With r²SCAN+rVV10, we obtain for one Cl2 molecule in hybrid organosilica glass (SiCOH) with CH2 substituted for one in four bridging oxygens (simulation cell Si32C16O48H32) (at the limiting constriction of one cell, ringed by 8 Si, 1 C and 7 O atoms, centre 1.9 Å from the nearest atom of the unperturbed matrix, nearest contact Cl–H at 2.37 Å) (remark: not checked against measurements; the glass is a bond-switching model; for the intact gas, which may also react with the glass; one of the path's saddles is unconfirmed, so the barrier may be too low) an activation energy of permeability (peak of the lowest-barrier path across the glass, gas-phase reference) of 3.86 eV, a diffusion barrier (highest point on the lowest-barrier path through the glass, relative to the lowest-energy site) of 4.38 eV and a ZPE correction to the permeation barrier of 0.05 eV.